Q: What does SevenNet-0 (machine-learned potential) give for NiPt3Si4 [P2_1/m, No. 11]?
A: The bulk modulus B0 is 161 GPa.

Task: estimate the PET-OMAD-S (machine-learned potential) result for In2AgCuSe4 [I-4, No. 82].
Answer: bulk modulus B0 56 GPa

Q: What does PET-OMat-S (machine-learned potential) give for ordered Cd0.2Mg0.6Zn0.2Te [Pm, No. 6]?
A: The bulk modulus B0 is 35 GPa.

Q: What does PET-MAD-S 1.6 (machine-learned potential) give for SnGeSi10 [Pm, No. 6]?
A: The bulk modulus B0 is 81 GPa.